Computed values

compound & system & theory & remark & Hf 4f7/2 CLS relative to the substrate component [eV] \\
\hline
clean ($\bar{1}$11) face of HfO$_2$ in the monoclinic phase & surface Hf atom (bonded to 6 O, and to N of the adsorbate; 1.2 Å below the adsorbate-free surface's top heavy atom) beside reacted SiMe2(NMe2)2 (split into C4H12NSi (on Hf and O) and C2H6N (on Hf)), coverage = 0.76/nm2 & HSE06 ΔSCF on r²SCAN+rVV10 geometries & its lab check passed, but had no case like this; other products may be lower; less sure for a transition metal in a compound & -0.54 \\